The reaction Hf* + 4 F* + 2 HNMe2(g) → Hf vacancy + HfF2(NMe2)2(g) + 2 HF(g) at a top Hf atom (originally bonded to 6 F; already out on the surface, 6.3 Å from its lattice site) on fluorinated monoclinic HfO2(-111), with 18.3 F per nm² (in a rebuilt form of the surface, 1.31 nm² cell) was studied in ωB97M-V//r2SCAN+rVV10 (remark: r2SCAN+rVV10 missed its lab check on which materials etch; the surface has many rebuilt forms, and lower ones may exist; the surface is metastable, as it has a lower form), where its net reaction energy per atom removed equals 4.84 eV.
Within r2SCAN+rVV10, the etch reaction GaF3(s) + NMe3(g) → GaF3(NMe3)(g) of GaF3(s) in R-3c is found to have a net reaction energy per atom removed of 0.89 eV.